With DFT (r2SCAN), we obtain for In replacing Y (In_Y) (site 3 of 3) in monoclinic Y5ScN6 [C2/m] (1-in-15 replacement) a substitutional energy of 4.15 eV.
With DFT (PBEsol), we obtain for I replacing Te (I_Te) (site 3 of 7) in monoclinic HgZn7SeTe7 [Pm] (1-in-14 replacement) a substitutional energy of 0.74 eV.
With DFT (r2SCAN), we obtain for P replacing Te (P_Te) (next to 2 V and 1 Zr) in a sheet of Zr2VS4Te2 (1-in-6 replacement) a substitutional energy of 1.06 eV.
With r2SCAN+rVV10, we obtain for Sn replacing Ni (Sn_Ni) in trirutile nickel tantalate (1-in-4 replacement) a substitutional energy of 1.52 eV.
Calculations on Pd replacing Au (Pd_Au) in monoclinic Sr2AuZn5 [P2_1/m] (1-in-4 replacement) with hybrid DFT (HSE06) (remark: doubtful: it includes the strain energy of another functional's geometry) yield a substitutional energy of -0.09 eV.
With rVV10, we obtain for Sn substituting for Si in SrRhCoSi2 [I-4m2] (1 in 10) (remark: doubtful: it includes the strain energy of another functional's geometry) a substitutional energy of 0.92 eV.
Calculations on Ge replacing Al (Ge_Al) in cubic Sc3AlO [Pm-3m] (1-in-8 replacement) with DFT (PBEsol) yield a substitutional energy of -0.44 eV.
With DFT (r2SCAN), we obtain for Sc substituting for Zr (site 2 of 2) in Sr2Zr3O8 [C2/m] (1 in 6) a substitutional energy of 2.90 eV.
With hybrid DFT (HSE06), we obtain for Ni substituting for Co (14-fold site) in Ru2RhCo2Al5 [P1] (1 in 6) a substitutional energy of -0.76 eV.
Calculations on Pb substituting for Mo in Hf2MoPd [P4/mmm] (1 in 8) with DFT (r2SCAN) yield a substitutional energy of 0.87 eV.
With DFT (r2SCAN), we obtain for Mg replacing In (Mg_In) (next to 3 P and 1 Sb) in monoclinic In2GaP2Sb [Cm] (1-in-12 replacement) a substitutional energy of -0.36 eV.
Calculations on Li substituting for Mo in Mo [Im-3m] (1 in 32) with hybrid DFT (HSE06) (remark: doubtful: it includes the strain energy of another functional's geometry) yield a substitutional energy of 1.44 eV.
Calculations on N replacing O (N_O) (4-fold site) in monoclinic KLaTi2O6 [C2/m] (1-in-18 replacement) with DFT-LDA (remark: doubtful: it includes the strain energy of another functional's geometry) yield a substitutional energy of 5.28 eV.
Calculations on Cr replacing Sb (Cr_Sb) in enargite-type Cu3SbS4 (1-in-4 replacement) with hybrid DFT (HSE06) (remark: doubtful: it includes the strain energy of another functional's geometry) yield a substitutional energy of -0.32 eV.
With SG4, we obtain for Ga substituting for Zn in Ti3WZn2 [P4/mmm] (1 in 8) (remark: doubtful: it includes the strain energy of another functional's geometry) a substitutional energy of -0.85 eV.
Calculations on O substituting for N in CaNiCN [P4/nmm] (1 in 8) with DFT-LDA (remark: doubtful: it includes the strain energy of another functional's geometry) yield a substitutional energy of -1.92 eV.
Calculations on Cl replacing S (Cl_S) (site 1 of 2) in monoclinic MgCu2SiS3Se [Cm] (1-in-15 replacement) with BEEF-vdW (remark: doubtful: it includes the strain energy of another functional's geometry) yield a substitutional energy of 1.08 eV.
With DFT (PBEsol), we obtain for Br substituting for Cl in RbGeF2Cl [P21/m] (1 in 6) a substitutional energy of 0.35 eV.
Calculations on Au substituting for Co in CaCoSi [P4/nmm] (1 in 8) with DFT (PBEsol) yield a substitutional energy of 0.71 eV.
With DFT (r2SCAN), we obtain for Cu replacing Co (Cu_Co) in tetragonal Ir4CoAl5 [P4/mmm] (1-in-4 replacement) a substitutional energy of 0.80 eV.
Calculations on Cd replacing Ga (Cd_Ga) (site 3 of 4) in orthorhombic Ga6PSb5 [Pmm2] (1-in-24 replacement) with DFT (PBEsol) (remark: doubtful) yield a substitutional energy of 0.59 eV.
Calculations on Ga substituting for V in tetragonal zircon BiVO4 [I41/amd] (1 in 6) with DFT (r2SCAN) (remark: doubtful: two programs disagree under PBEsol) yield a substitutional energy of 6.56 eV.
With MS1, we obtain for Br substituting for O in cubic perovskite BaMoO3 [Pm-3m] (1 in 24) (remark: doubtful: it includes the strain energy of another functional's geometry) a substitutional energy of 6.27 eV.
With optB88-vdW, we obtain for Ca substituting for Hf (13-fold site) in Hf5Te4 [I4/m] (1 in 15) (remark: doubtful: it includes the strain energy of another functional's geometry) a substitutional energy of -0.47 eV.
Calculations on Ga replacing In (Ga_In) in cubic ZrNi4In [F-43m] (1-in-4 replacement) with DFT (PBEsol) yield a substitutional energy of -0.24 eV.
With DFT (PBEsol), we obtain for B replacing Ge (B_Ge) in cadmium germanium phosphide chalcopyrite (1-in-8 replacement) a substitutional energy of 0.88 eV.
Calculations on Cd replacing Ga (Cd_Ga) in chalcopyrite silver gallium selenide (1-in-10 replacement) with DFT (PBEsol) yield a substitutional energy of 0.85 eV.
Calculations on K replacing Ca (K_Ca) in pyrochlore calcium pyroniobate (1-in-8 replacement) with DFT (r2SCAN) yield a substitutional energy of 4.77 eV.
With hybrid DFT (HSE06), we obtain for Zr replacing Sc (Zr_Sc) in trigonal Sc3RhGa3Si2 [P31m] (1-in-9 replacement) (remark: doubtful: it includes the strain energy of another functional's geometry) a substitutional energy of 0.30 eV.
Calculations on Lu substituting for La in La2Au3GaAl4 [C222] (1 in 6) with DFT (PBEsol) yield a substitutional energy of 0.82 eV.
With DFT (PBEsol), we obtain for Ag substituting for Zn in MgZn2Al2 [I4/mmm] (1 in 10) a substitutional energy of -0.03 eV.
With r2SCAN+rVV10, we obtain for vanadium replacing Hf (site 2 of 3) in monoclinic Hf3ZrS7Se [Pm] (1-in-6 replacement) a substitutional energy of 3.01 eV.